Simulation summary

Formula  Symmetry  Functional  Volume [Å3/atom]
tetragonal PdNiSn  P4/nmm  MACE-MPA-0 (machine-learned potential)  16